First-principles data

| Formula | Space group | System | Method | Remark | Result |
|---|---|---|---|---|---|
| the gas-phase protolysis WH2Cp2 + HI → WH2CpI + CpH | - | - | PBE0-D3(BJ)//ωB97X-D3(BJ) | the same calculation in ωB97M-V missed its lab check on activation energies; the saddle lies below the separated products | 298 K activation enthalpy for the singlet channel measured from the separated-reactant asymptote 70.3 kJ mol⁻¹ |
| *SiCl3CH2CHCH2 → *SiCl2CH2CHCH2 + *Cl on the Ni/Si-terminated NiSi(111) facet | - | - | rev-vdW-DF2 | this method missed its lab check | activation energy from the adsorbed reactant 0.75 eV; transition-state energy relative to the gas-phase reactant -1.04 eV |
| α-cristobalite SiO2(101) with 4.9 single silanols per nm², after replacing 0.6 OH per nm² by Cl | - | periodic surface cell, 1.63 nm² in area | r2SCAN+rVV10 | - | surface-modification-induced change in vacuum level relative to the electrostatic potential at the slab center 0.08 eV |
| antipolar o-HfO2 (001) film (Pbca, freestanding, 6 cation layers thick) | - | hkl in the 10.0 × 5.2 × 5.0 Å cell setting, 5 H2O/52 Å² adsorbed on each face | r2SCAN+rVV10 | not checked against measurements | mean metal–ligand bond distance ⟨d⟩ in metal layer 1 numbered from the surface and averaged over the two faces 2.120 Å; mean metal–ligand bond distance ⟨d⟩ in metal layer 2 numbered from the surface and averaged over the two faces 2.131 Å; mean metal–ligand bond distance ⟨d⟩ in metal layer 3 numbered from the surface and averaged over the two faces 2.134 Å |
| an isolated pair of neutral N and O atoms | - | lowest electronic state found, relative to the separate atoms | scalar-relativistic LDA | not checked against measurements | energy relative to the separated atoms at R = 0.25 Å 861.8 eV; energy relative to the separated atoms at R = 0.3 Å 596.1 eV; energy relative to the separated atoms at R = 0.35 Å 424.2 eV; energy relative to the separated atoms at R = 0.4 Å 299.9 eV; energy relative to the separated atoms at R = 0.45 Å 209.6 eV; energy relative to the separated atoms at R = 0.5 Å 144.8 eV |
| Al (aluminum) | Fm-3m, No. 225 | pulled along [111] under a steady isostatic pressure of 4 GPa, otherwise free to deform, stress and strain zeroed after pressurization | GGA-PBEsol | - | true axial stress σt under 1% tensile strain 1.19 GPa; true axial stress σt under 2.5% tensile strain 2.84 GPa; true axial stress σt under 5% tensile strain 5.30 GPa; true axial stress σt under 7.5% tensile strain 7.46 GPa; true axial stress σt under 10% tensile strain 9.33 GPa; true axial stress σt under 12.5% tensile strain 10.9 GPa |
| Si2N2O | Cmc21 | vacancy of N next to a vacancy of Si, charge 0, spin 1/2, about C1 symmetry, nucleus: O with 2 Si at 1.63 Å, 2.62 Å from the atom with the most spin | HSE | - | p-projected spin magnetization within the atom's PAW sphere 0.036 electrons |
| B2 TiRu | Pm-3m, No. 221 | relaxed using the r2SCAN functional | HSE | - | ⟨vF⟩ 8.09 ×10⁵ m/s |
| Cu (copper) | Fm-3m, No. 225 | pair of substitutional magnesium (replacing copper) and interstitial nitrogen atoms, periodic simulation cell of 108 sites | PBEsol on rescaled r2SCAN geometries | not checked against measurements; only an order of magnitude, with no vibrational entropy | log10 of the equilibrium association constant K = [XY]/([X][Y]) in dilute solution at 100 °C (pair and free-solute concentrations per host atom) 5.4; log10 of the equilibrium association constant K = [XY]/([X][Y]) in dilute solution at 400 °C (pair and free-solute concentrations per host atom) 3.3 |
| gaseous GeHMeCl2⁻ | - | doublet, anion of: dichloro(methyl)germane | ωB97X-D3(BJ) | - | chlorine–germanium–hydrogen angle 96 ° |
| bare Pt(111) | - | O atom (in C5MoO5; bonded to C; O-C 1.16 Å; one of 3 alike) of the adsorbed product of the step Mo(CO)6 → Mo(CO)5* + CO*, coverage 0.94 per nm² | PBEsol ΔSCF on r2SCAN+rVV10 geometries | its lab check passed, but had no case like this; the program warned about the relaxation's electronic state; the product may have lower forms | O 1s binding energy (referenced to the Fermi level, calibrated to one measured line) 531.05 eV |
| trigonal tellurium | - | interstitial phosphorus atom, Δμi = 0 for all elements, relative to the elemental phases | r2SCAN+rVV10 with HSE06 band edges | an unsure finite-size correction; a lower state may be missing; not checked against measurements | midgap formation energy 2.10 eV; q minimizing the formation energy E_f(q) at EF = Eg/2 above the VBM 1 e |
| r-TiAl2 | - | - | optB88-vdW//rev-vdW-DF2 | - | ΔfH at T = 298 K within the harmonic approximation -0.438 eV per atom |
| amorphous InGaZnO4 (cooled at 270 K/ps) | - | In atom (neighbours O at 2.01, 2.06, 2.14, 2.26, 2.36 and 2.51 Å; nearest metal Ga at 3.01 Å; 5.23 Å from the defect) at an O vacancy (charge +1; the missing O was bonded to 2 Ga and 1 Zn; nearest metals Ga at 1.8 Å, Ga at 2.0 Å, Zn at 2.5 Å, Zn at 3.1 Å and In at 3.3 Å) | HSE06 on r2SCAN geometries | a learned potential made the glass; this form is never the stable one in HSE06 | integrated s spin density within the atom's PAW sphere 0.001 electrons; p-projected spin density integrated over the atomic PAW sphere 0.001 electrons; d-projected spin population within the atomic PAW sphere 0.000 electrons |
| Si (silicon) | Fd-3m, No. 227 | Pb_Si at the ISF on the (111) plane, q = 0, with respect to the same defect in the bulk | HSE06 on r2SCAN geometries (VASP) | not checked against measurements | site energy ΔE in a hexagonal (ABA) stacking environment, 0.4 Å from the central plane of the planar defect -0.081 eV; site energy ΔE in a hexagonal (ABA) stacking environment, 2.8 Å from the central plane of the planar defect -0.062 eV |
| NiAl (nickel monoaluminide) | Pm-3m, No. 221 | surface step running in the [011] direction on the (100) facet with aluminum termination, unreconstructed, one layer high, from the vicinal (5 -1 1) surface with terraces 10.1 Å wide, third lowest-energy edge termination in PBEsol at midway chemical potentials, whose least coordinated atom is Al with 4 neighbours, with 1 more Al atom per period than the crystal and its terraces would have | r2SCAN+rVV10 on rescaled PBEsol geometries | run without spin, though a magnetic state lies lower; such dipoles came out smaller than the few measured ones | dipole moment per step-edge period μ_step (positive for a work function decrease) -0.224 D |
| amorphous GeO2 | - | reaction Ge-O + HF → Ge-F + H-O of one molecule with one Ge-O bond, at one 1.77 Å bond picked for a low product, with the attacked Ge bonded to 4 O, and the leaving O to 2 Ge at an angle of 114° to the bond | r2SCAN+rVV10 | this method missed its lab check on reaction energies; a learned potential made the glass | reaction free energy ΔG (T = 25 °C, p = 1 bar for each gas) -0.51 eV; reaction free energy ΔG (T = 400 °C, p = 1 bar for each gas) 0.06 eV; reaction free energy ΔG (T = 900 °C, p = 1 bar for each gas) 0.79 eV |
| clean (110) facet of Mo | - | reaction Mo(NMe2)4 → Mo(NMe2)3* + NMe2* (Mo(NMe2)4 = tetrakis(dimethylamido)molybdenum) at a full inhibitor layer of aniline (bound by aniline → C6H6N* + ½ H2; 2.6 per nm²), less one molecule per cell,, 1.54 nm² supercell, gas pressure 10 Pa | transition-state theory on optB88-vdW//r2SCAN+rVV10 | not checked against measurements; an unconfirmed saddle; its electronic state is in doubt; the product can fall back, so it assumes a further step that takes 1 s; with estimated vibrations | log10(r_net / s⁻¹) per site at 150 °C, competing reactions neglected -10.3; log10(r_net / s⁻¹) per site at 250 °C, competing reactions neglected -11.6; log10(r_net / s⁻¹) per site at 350 °C, competing reactions neglected -12.5 |
| MgO (magnesium oxide) | Fm-3m, No. 225 | zinc on the magnesium site, charge state q = 0 | HSE06 (partly with r2SCAN force constants) + T-matrix | not checked against measurements | phonon frequency at the scattering resonance 5.0 THz |
| a-Ta2O5 with a surface OH coverage of 4.7 per nm² | - | (cyclopentadienyl)tris(dimethylamido)hafnium adsorbed, 1.27 nm² of surface per supercell | transition-state theory on optB88-vdW//r2SCAN+rVV10 | not checked against measurements; one patch of a glass that a learned potential made; the slab has a lower form | kB T² d ln k_des/dT for molecular desorption at 250 °C 1.88 eV; lg(k_des/s⁻¹), molecular desorption, T = 150 °C -0.4; lg(k_des/s⁻¹), molecular desorption, T = 250 °C 3.9; lg(k_des/s⁻¹), molecular desorption, T = 350 °C 6.8; lg(k_des/s⁻¹), molecular desorption, T = 450 °C 8.8 |
| Ga2O3 in the amorphous phase | - | Ga atom (bonded to 4 O; 2.65 Å from the defect) at an O vacancy holding one H (charge -1; as H on metal; the missing O was bonded to 3 Ga; nearest metals Ga at 1.6 Å, Ga at 1.6 Å, Ga at 2.1 Å, Ga at 3.3 Å and Ga at 3.4 Å) | LAK on r2SCAN geometries | such values missed their lab check; a learned potential made the glass; metals trap two of the electrons, and in HSE06 such forms are almost never as stable as charge +1 | ⁷¹Ga C_Q -12.5 MHz |
| magnesium aluminate spinel | Fd-3m, No. 227 | molybdenum on the magnesium site | r²SCAN | the spin is unsure | number of unpaired electrons (q = -2) 4; local magnetic moment on the Mo atom in charge state +3, within its PAW sphere 0.80 μB; local magnetic moment on the Mo atom in charge state +2, within its PAW sphere 1.66 μB; local magnetic moment on the Mo atom in charge state +1, within its PAW sphere 2.46 μB; local magnetic moment on the Mo atom in charge state 0, within its PAW sphere 3.17 μB; local magnetic moment on the Mo atom in charge state -1, within its PAW sphere 3.72 μB |
| tetragonal (P42/nmc) Hf0.5Zr0.5O2 with Sc on 6.25% of the cation sites and compensating vacancies on 1.56% of the O sites | - | clamped to the polar phase's (001) plane at 0% biaxial strain, in its own lowest orientation, one quasi-random Hf15Zr15Sc2O63 cell | r2SCAN+rVV10 | - | ECN of Sc 6.1; mean bond length of scandium atoms 2.145 Å; ECN of Hf 6.4; mean bond length of hafnium atoms 2.128 Å; ECN of Zr 6.5; mean bond length of zirconium atoms 2.152 Å |
| rutile TiO2 codoped with 4 Mg_Ti and 8 Ta_Ti per 12 f.u. | - | lowest arrangement found, stress-free, space group P42/mnm, the ideal rutile cell's axes a ≤ b, single domain at 0 K and fixed strain | DFT-LDA | the same calculation in r2SCAN+rVV10 missed its lab check; undoped rutile TiO2 comes out much too soft | mean static relative permittivity 29.1; static dielectric constant along a 28.5; static κ along the b axis 28.5; static relative permittivity along the c axis 30.1 |
| w-Al0.83Sc0.17N:Y with Y at 12.5% of cation sites | - | stress-free, Al34Sc8Y6N48 SQS supercell, one configuration | GGA-PBEsol | - | static k value perpendicular to the c-axis at fixed strain 10.14; c-axis static dielectric constant, strain-clamped 13.69 |
| isolated slab with 8 metal-atom layers built from bulk P42/nmc ZrO2 in the (112) orientation | - | Miller indices based on a 3.6 × 3.6 × 5.2 Å unit cell, each surface carrying 3 extra O in peroxide form per 37 Å² cell | one-shot HSE06 on r2SCAN+rVV10 orbitals and geometries | not checked against measurements | γ_surf (mean of both faces, relative to the crystal and free O2 at 0 K) 2.17 J m⁻²; energy with respect to the bulk monoclinic (P21/c) phase and isolated O2 at 0 K 722.5 meV per cation; parent-crystal ΔE vs. bulk monoclinic (P21/c) 96.6 meV per cation; energy change on O2 uptake by the bare film to form peroxide, per oxygen atom added (negative if favored) 0.434 eV; ionization potential change ΔI compared with the bare slab (bulk valence band top to vacuum level, both faces averaged) 2.46 eV |
| α-tellurium dioxide | P4_12_12, No. 92 | interstitial molybdenum atom | r²SCAN | this charge state isn't settled | distance between Mo and its nearest neighbor O in the +6 charge state 1.70 Å; distance between Mo and its nearest neighbor O in the +5 charge state 1.75 Å; distance between Mo and its nearest neighbor O in the +4 charge state 1.74 Å; distance between Mo and its nearest neighbor O in the +3 charge state 1.79 Å; distance between Mo and its nearest neighbor O in the +2 charge state 1.76 Å; distance between Mo and its nearest neighbor O in the 0 charge state 1.89 Å |
| Rh (fcc) sigma-9 (114)[1-10] symmetric tilt boundary containing S | - | solute concentration at the boundary of 1 atom/1.23 nm² | r²SCAN | not checked against measurements; the host has moments that may be an artifact; the fracture surfaces are metastable | surface binding energy of the solute relative to a substitutional site in bulk Rh, negative for binding, for the site inherited from the cleaved boundary -2.90 eV |
| thermal ALD of MoSi2 on Si-terminated tetragonal MoSi2(112) from Mo(N(CH3)2)4, then SiH2I2 | - | doses: 10 Pa for 2 s then 100 Pa for 10 s, with 5 s purges | a mean-field microkinetic model on optB88-vdW//rev-vdW-DF2 (worse than guessing on published processes) | this model missed its lab check; growth from the precursor alone may be false; the model has no sink for the precursor's carbon, so any that stays limits growth; no growth of MoSi2, with solid Si3N4 favoured; that may be false, as this functional puts deposition too far uphill | net Mo GPC at 100 °C 0.00 atoms/nm²; net Si GPC at 100 °C 0.00 atoms/nm² |
| yttrium-doped tetragonal Hf0.5Zr0.5O2 (space group P42/nmc) with Y on 6.25% of its cation sites and compensating vacancies on 1.56% of its O sites | - | Hf15Zr15Y2O63 SQS supercell, one configuration, matched to the polar phase's (111) plane at 0% biaxial strain, own lowest-energy orientation | DFT-LDA | the same calculation in r2SCAN+rVV10 missed its lab check | ⟨ε^S⟩, static relative permittivity 39.0; static relative permittivity perpendicular to the film plane, strain held fixed, 4-fold axis inclined about 55° to the normal 37.2; lowest principal static κ at fixed strain 22.3; intermediate principal static dielectric constant at constant strain 43.5; largest principal static relative permittivity ε^S 51.0 |
| V_O near the interface of Al2O3 with cation-terminated In0.5Ga0.5As(001) | - | 5.8 Å into the amorphous Al2O3 from interface 2, the lower cation-terminated (001) face of In0.5Ga0.5As against Al2O3, at a site bonded to 3 Al, Fermi level at the VBM of In0.5Ga0.5As, against O2 molecules | HISS | one site in one model; not converged with the cell's size; not checked against measurements | ΔHf (q = +1) 5.94 eV |
| single gas-phase pair of neutral Si and Ar atoms | - | lowest electronic state found, unrestricted calculation | scalar-relativistic r2SCAN | - | net number of unpaired electrons at 0.15 Å 0.00; net number of unpaired electrons at 0.2 Å 0.00; net number of unpaired electrons at 0.25 Å 0.00; net number of unpaired electrons at 0.3 Å 0.00; net number of unpaired electrons at 0.35 Å 0.00; net number of unpaired electrons at 0.4 Å 2 |